Computed values

cesium rubidium aluminum fluoride CsRb2AlF6 in P21/m
functional: r²SCAN
frequency of the highest optical mode at q = 0 neglecting LO–TO splitting: 592 cm⁻¹
position of the strongest IR band: 569 cm⁻¹
relative contribution of the strongest band to the total infrared intensity: 23 %
IR intensity of the strongest mode: 508 km/mol per formula unit
total IR intensity per unit volume: 12.30 km/mol per Å³

lanthanum titanium niobium oxide LaTiNbO6 in R3
functional: r²SCAN
frequency of the highest optical mode at q = 0 neglecting LO–TO splitting: 881 cm⁻¹